First-principles data

compound; symmetry; system; functional; remark; result
KMgH9C2O10; #2; neutral O interstitial, 46-atom supercell, referenced to the pure elements; GGA-PBEsol; -; ΔE_f 3.2 eV
breyite (calcium metasilicate); -; Pb atom occupying a Si lattice site (site 2 of 3), site fraction 1/6; LAK; doubtful: it includes the strain energy of another functional's geometry; substitution energy 8.0 eV
Pd5Pt7Al4; Amm2; -; HSE; doubtful: it includes the strain energy of another functional's geometry; formation energy from the elements -0.8 eV/atom
uranyl metaborate (UB2O6); -; neutral O vacancy defect (next to 1 U) in a sheet, 27-atom simulation cell; GGA-PBEsol; doubtful; "cell spin magnetic moment 2 μB; highest spin magnetic moment among all atomic sites 1.099 μB"